Simulation summary

compound & symmetry & system & theory & remark & result \\
\hline
wurtzite AlN & P63mc & Ge on Al's site next to Mg on Al's site, charge +1, spin 1/2, about Cs symmetry, nucleus: N with 4 Al at 1.88 to 1.90 Å, 2.9 Å from the atom with the most spin & DD-PBE0 on HSE06 geometries & - & a_iso(¹⁴N) 2.37 MHz; axial part b of the ¹⁴N hyperfine interaction (A∥ = a_iso + 2b) 3.39 MHz; quadrupolar coupling constant CQ for nitrogen-14 0.40 MHz; Voronoi spin population of the atom 0.060 electrons \\
wurtzite GaN & P63mc & F on N's site next to F on N's site, charge +1, spin 1/2, about C1 symmetry, nucleus: N with 4 Ga at 1.94 to 1.95 Å, 1.95 Å from the atom with the most spin & HSE06 & this charge is never the stable one & a_iso(¹⁴N) 28.6 MHz; axial part b of the ¹⁴N hyperfine interaction (A∥ = a_iso + 2b) 3.28 MHz; Voronoi spin population of the atom 0.072 electrons; atomic s spin population ρs (PAW sphere) 0.010 electrons; PAW-sphere p spin population of the atom 0.044 electrons \\
BN & F-43m & Si on B's site next to Si on B's site, charge +1, spin 1/2, about C2v symmetry, nucleus: N with 3 B at 1.55 to 1.57 Å and 1 Si at 1.70 Å, 1.7 Å from the atom with the most spin, mean of 4 alike & r2SCAN on HSE06 geometries & in a test radical the isotropic part was over 25% off the all-electron value & a_iso(¹⁴N) 18.2 MHz; axial part b of the ¹⁴N hyperfine interaction (A∥ = a_iso + 2b) 1.84 MHz \\